We ran DFT-r2SCAN on WMoAl₂ (space group P4mm) and found that its density of states N(E) averaged over approximately E_F ± 0.2 eV is 0.421 states/eV per atom and its mean Fermi velocity ⟨v_F⟩ is 5.019 10⁵ m/s.

We ran vdW-DF-C09 on ZrTiN(001) (space group C2/m) (4.9 Å thin film) and found that its density of states N(E) averaged over approximately E_F ± 0.2 eV is 1.247 states/eV per atom.

When a (100)-oriented film of Ru₄Ni₃ (slab thickness ca. 8 Å, Miller indices {221} referred to the underlying cubic lattice) is calculated with DFT-HSE06, the density of states N(E) averaged over approximately E_F ± 0.2 eV is 0.873 states/eV per atom.

When Ca₄Ag₂InGa(112̄0) (space group R3̄m) (13.0 Å thin film) is calculated with DFT-r2SCAN, the density of states N(E) averaged over approximately E_F ± 0.2 eV is 0.602 states/eV per atom.

We ran AM05 on CaPd₃Au₂(0001) (space group R3̄m) (7.0 Å thin film) and found that its density of states N(E) averaged over approximately E_F ± 0.2 eV is 0.458 states/eV per atom.

When the (100) surface of MgLa2 (space group Cmcm) (5.7 Å film) is calculated with DFT-PBEsol, the density of states N(E) averaged over approximately E_F ± 0.2 eV is 1.535 states/eV per atom.

When NiAu₂ (space group C2/m) is calculated with DFT-r2SCAN, the density of states N(E) averaged over approximately E_F ± 0.2 eV is 0.582 states/eV per atom, the spin polarisation of the electronic states near the Fermi level is -49.44 % and the largest on-site spin moment is 0.599 μ_B.

When the (001) surface of orthorhombic NiGe (space group Pnma) (5.7 Å film) is calculated with DFT-r2SCAN, the density of states N(E) averaged over approximately E_F ± 0.2 eV is 0.508 states/eV per atom.

When a (110)-oriented film of Sc₄PdIn₃ (around 9 Å in thickness, indices relative to the ordered structure's axes, outermost In exchanged for Al) is calculated with DFT-PBEsol, the density of states N(E) averaged over approximately E_F ± 0.2 eV is 0.880 states/eV per atom.

When MgTaIr₂(110) (space group P4/mmm) (8.5 Å thin film) is calculated with DFT-r2SCAN, the density of states N(E) averaged over approximately E_F ± 0.2 eV is 0.562 states/eV per atom.

We ran r²SCAN+SOC on Sr₂AgGa(010) (space group Amm2) (4.5 Å thin film) (remark: doubtful) and found that its density of states N(E) averaged over approximately E_F ± 0.2 eV is 0.595 states/eV per atom.

We ran MS-PBEl on MgLaCuZn (space group F4̄3m) and found that its density of states N(E) averaged over approximately E_F ± 0.2 eV is 0.491 states/eV per atom and its mean Fermi velocity ⟨v_F⟩ is 4.461 10⁵ m/s.

When a (100)-oriented film of FeNi₄ (slab thickness ca. 7 Å, Miller indices {211} referred to the underlying cubic lattice) is calculated with DFT (LDA), the density of states N(E) averaged over approximately E_F ± 0.2 eV is 1.417 states/eV per atom, the spin polarisation of the electronic states near the Fermi level is -75.05 % and the largest on-site spin moment is 2.670 μ_B.

We ran DFT-r2SCAN on a (100) film of MnAl3 (about 9 Å thick) and found that its density of states N(E) averaged over approximately E_F ± 0.2 eV is 0.394 states/eV per atom, its spin polarisation of the electronic states near the Fermi level is 31.35 % and its largest on-site spin moment is 4.057 μ_B.

We ran r²SCAN+rVV10 on Zr₂Ge (space group P4/nmm) and found that its density of states N(E) averaged over approximately E_F ± 0.2 eV is 0.632 states/eV per atom.

We ran MS0 on the (10-10) surface of LaRhIn (space group P-62m) (6.5 Å film) and found that its density of states N(E) averaged over approximately E_F ± 0.2 eV is 0.621 states/eV per atom.

When Pt₃Cu₄(112̄0) (space group R3m) (4.0 Å thin film) is calculated with DFT-r2SCAN, the density of states N(E) averaged over approximately E_F ± 0.2 eV is 1.098 states/eV per atom.

When SrNiSi₂(112̄0) (space group R3m) (9.7 Å thin film) is calculated with optB86b-vdW (remark: doubtful), the density of states N(E) averaged over approximately E_F ± 0.2 eV is 0.500 states/eV per atom.

When TiTa₆Nb₂(112̄0) (space group P3̄m1) (4.6 Å thin film) is calculated with DFT-PBEsol, the density of states N(E) averaged over approximately E_F ± 0.2 eV is 1.527 states/eV per atom.

When CoAg₃Cu₂(100) (space group C2/m) (12.3 Å thin film) is calculated with HSE12, the density of states N(E) averaged over approximately E_F ± 0.2 eV is 0.211 states/eV per atom, the spin polarisation of the electronic states near the Fermi level is -3.64 % and the largest on-site spin moment is 2.003 μ_B.

We ran DFT-r2SCAN on a (110)-oriented film of Y₃ZnGa₂ (roughly 10 angstroms thick) and found that its density of states N(E) averaged over approximately E_F ± 0.2 eV is 0.619 states/eV per atom.

We ran MS-B86bl on W₅Cr(100) (space group C2/m) (9.3 Å thin film) and found that its density of states N(E) averaged over approximately E_F ± 0.2 eV is 0.697 states/eV per atom.

When Ba₂AuCu(010) (space group Amm2) (9.1 Å thin film) is calculated with AM05 (remark: doubtful), the density of states N(E) averaged over approximately E_F ± 0.2 eV is 0.825 states/eV per atom.

When WRh₂Cu(100) (space group I4/mmm) (7.7 Å thin film) is calculated with r²SCAN+SOC, the density of states N(E) averaged over approximately E_F ± 0.2 eV is 0.949 states/eV per atom.

We ran BEEF-vdW on the (010) surface of orthorhombic gersdorffite (NiAsS) (16.8 Å thin film) and found that its density of states N(E) averaged over approximately E_F ± 0.2 eV is 0.619 states/eV per atom.

When a (101̄0)-oriented film of Mg₃Ir₂PdIn₃ (thickness t ≈ 13 Å (ordered-cell indices)) is calculated with DFT-r2SCAN, the density of states N(E) averaged over approximately E_F ± 0.2 eV is 0.389 states/eV per atom.

We ran DFT-PBEsol on the (110) surface of TiCo2Si (space group Fm-3m) (8.0 Å film) and found that its density of states N(E) averaged over approximately E_F ± 0.2 eV is 0.793 states/eV per atom, its spin polarisation of the electronic states near the Fermi level is 0.14 % and its largest on-site spin moment is 0.129 μ_B.

When L12 TaCo₃ (space group Pm3̄m) is calculated with DFT-HSE06, the density of states N(E) averaged over approximately E_F ± 0.2 eV is 0.340 states/eV per atom and the mean Fermi velocity ⟨v_F⟩ is 4.563 10⁵ m/s.

We ran rVV10 on L12 Fe₃Ni and found that its density of states N(E) averaged over approximately E_F ± 0.2 eV is 1.450 states/eV per atom, its mean Fermi velocity ⟨v_F⟩ is 2.446 10⁵ m/s, its spin polarisation of the electronic states near the Fermi level is 19.71 % and its largest on-site spin moment is 1.793 μ_B.

We ran r²SCAN+SOC on MgY₂Cu₂(100) (space group P4/mbm) (11.4 Å thin film) (remark: doubtful) and found that its density of states N(E) averaged over approximately E_F ± 0.2 eV is 0.787 states/eV per atom.

When Ir₂AuSi₂(101) (space group I4/mmm) (10.4 Å thin film) is calculated with DFT-PBEsol, the density of states N(E) averaged over approximately E_F ± 0.2 eV is 0.275 states/eV per atom.

When Hf₂As(101̄0) (space group P6̄2m) (12.5 Å thin film) is calculated with TASK, the density of states N(E) averaged over approximately E_F ± 0.2 eV is 0.514 states/eV per atom.